* N occupying the oxygen site in underdense a-InGaZnO₄ (ρ = 5.53 g cm⁻³), O site, original bond lengths Zn–O 2.07 Å, In–O 2.09 Å, In–O 2.15 Å, Zn–O 2.17 Å: HSE06 (remark: a learned potential made the glass; not checked against measurements, and a related check on crystals missed; a single hole may be bound too weakly; one site in one model) transition level below conduction band (+1/0) 1.27 eV, transition level below conduction band (0/-1) 0.48 eV, transition level above valence band (+1/0) 1.15 eV, transition level above valence band (0/-1) 1.94 eV
* interstitial O in a non-crystalline In-Ga-Zn mixed oxide (In:Ga:Zn = 2:1:3 by moles of metal), site mean: DD-PBE0 (remark: a learned potential made the glass; not checked against measurements, and a related check on crystals missed) transition level below conduction band (0/-2) 1.09 eV, transition level above valence band (0/-2) 1.88 eV
* interstitial O₂ in a-In₂O₃, void-adjacent site whose q = 0 configuration is triplet O₂ with neither O metal-bound: HSE06 (remark: a learned potential made the glass; not checked against measurements, and a related check on crystals missed; one site in one model; includes a lasting rearrangement of the glass) transition level below conduction band (0/-2) -0.18 eV, transition level below conduction band (-1/-2) 0.07 eV
* interstitial H in a non-crystalline In-Ga-Zn mixed oxide (In:Ga:Zn = 5:1:6 by moles of metal), site mean: HISS (remark: a learned potential made the glass; not checked against measurements) transition level below conduction band (+1/-1, counting only the hydride at -1) -0.73 eV
* interstitial H in a non-crystalline In-Ga-Zn mixed oxide (In:Ga:Zn = 1:2:1 by moles of metal), independent structural model 6 with 171 atoms: HISS (remark: a learned potential made the glass; not checked against measurements) transition level below conduction band (+1/-1, between each charge's most stable site, counting only the hydride at -1) -0.43 eV, transition level below conduction band (+1/-1, between each charge's most stable site) -0.21 eV
* one N atom replacing one O atom in amorphous In-Ga-Zn oxide (In:Ga:Zn atomic ratio 3:1:1), O site, d(Ga–O) = 1.85, 1.95 Å and d(In–O) = 2.16 Å in the defect-free cell: r2SCAN (remark: a learned potential made the glass; not checked against measurements, and a related check on crystals missed; the RPA puts such levels lower in energy; one site in one model; in a larger cell the conduction band may take its electrons) transition level below conduction band (+1/-1) -0.26 eV
* interstitial hydrogen in amorphous indium zinc oxide (In:Zn = 1:2), independent structural model 6 with 156 atoms: HSE06 (relaxed in HSE06) (remark: a learned potential made the glass; not checked against measurements; the RPA puts such levels lower in energy) transition level below conduction band (+1/-1, between each charge's most stable site, counting only the hydride at -1) -0.91 eV, transition level below conduction band (+1/-1, between each charge's most stable site) -0.86 eV
* oxygen vacancy in amorphous mixed In–Zn oxide, metal ratio In:Zn = 2:1, independent structural model 2 with 168 atoms: DD-PBE0 (remark: a learned potential made the glass; not checked against measurements) transition level below conduction band (+2/0, between each charge's most stable site) -0.43 eV